Calculated properties

Si(110) with a single fluorine atom chemisorbed on each first-layer silicon atom, etch step F2(g) → F (on the site's own Si and its neighbour Si) + F (on the site's own Si), with the surface's Si-Si parted (the first reaction of F2 near the Si-Si back bond of (*Si)(*SiF)SiF2; once the site has reacted with 1 F2), simulation box with 1.25 nm² in-plane area
functional: r2SCAN+rVV10
TS bond distance of the F–F bond cleaved in the reaction: 1.45 Å